Simulation summary

Compound & Symmetry & System & Functional & Remark & Result \\
\hline
(10-11) hexagonal diamond Si surface & P6$_{3}$/mmc, No. 194 & 4.4 Å film, hydrogen-capped & HSE12s & - & VBM depth below vacuum 5.57 eV \\
Pt10SeS7 & P1 & - & DFT (r2SCAN) & - & crystallographic density D$_{x}$ 12.16 g/cm^3; nearest-neighbor distance averaged over all atoms 2.359 angstrom; cell parameter a 4.501 angstrom; unit-cell parameter b 6.457 angstrom; c-axis lattice parameter 10.80 angstrom; average distance between Se and its 4 nearest neighbours 2.480 angstrom \\
Mg2Ni3As & R-3m & Cu substituting for Ni, 1 in 12 & r2SCAN+rVV10 & - & ΔE$_{sub}$ 0.46 eV \\
(11-20) GaPtSr surface & P-6m2, No. 187 & 10.8 Å film & MGGAC & doubtful & electronic DOS in a window of about ±0.2 eV centered on the Fermi energy 0.476 states/eV per atom \\